- Li₃EuMnN₃ [R-3]: DFT-r2SCAN other spins edge below the valence band top 0.93 eV, other spins edge above the conduction band bottom 0.10 eV
- Cs3La2PuTe6 [C2/m]: r2SCAN+rVV10 other spins edge below the valence band top 0.44 eV, other spins edge above the conduction band bottom 0.67 eV
- Cs₃YF₇ [Cm]: DFT-r2SCAN other spins edge below the valence band top 0.02 eV, other spins edge above the conduction band bottom 5.74 eV
- Cu₃Cr(PO₄)₄ [Pm]: r2SCAN+U other spins edge below the valence band top 0.08 eV, other spins edge above the conduction band bottom 0.42 eV
- KBaVCl₆ [P-31c]: r2SCAN+U+rVV10 other spins edge below the valence band top 0.70 eV, other spins edge above the conduction band bottom 1.21 eV
- K₂AgCeBr₆ [P2₁/c]: r2SCAN+U other spins edge below the valence band top 0.68 eV, other spins edge above the conduction band bottom 0.84 eV
- Cr2P5O15 [P2/c]: r2SCAN+U other spins edge below the valence band top 3.31 eV, other spins edge above the conduction band bottom 2.51 eV
- AgVP₂Se₆ [P1]: r2SCAN+rVV10 other spins edge below the valence band top 0.14 eV, other spins edge above the conduction band bottom 1.01 eV
- CuNiFeF6 [P42nm]: r2SCAN+U other spins edge below the valence band top 1.22 eV, other spins edge above the conduction band bottom 2.52 eV
- RbCeSiS₄ [P2₁]: r2SCAN+rVV10 other spins edge below the valence band top 1.54 eV, other spins edge above the conduction band bottom 0.75 eV
- NaV2O4 [Pmc21]: r2SCAN+U other spins edge below the valence band top 2.02 eV, other spins edge above the conduction band bottom 1.07 eV
- PbVF₆ [P-1]: r2SCAN+U other spins edge below the valence band top 1.72 eV, other spins edge above the conduction band bottom 0.72 eV
- Pu₂P₃N₇ [P2₁2₁2]: DFT-r2SCAN other spins edge below the valence band top 2.17 eV, other spins edge above the conduction band bottom 1.20 eV
- CsRb₂NpCl₆ [P2₁/c]: r2SCAN+U other spins edge below the valence band top 2.36 eV, other spins edge above the conduction band bottom 0.60 eV
- NpSnBr₆ [P-31c]: r2SCAN+U other spins edge below the valence band top 0.13 eV, other spins edge above the conduction band bottom 0.93 eV
- Cs₁₃Nb₂In₆As₁₀ [P-1]: r2SCAN+rVV10 other spins edge below the valence band top 0.98 eV, other spins edge above the conduction band bottom 0.19 eV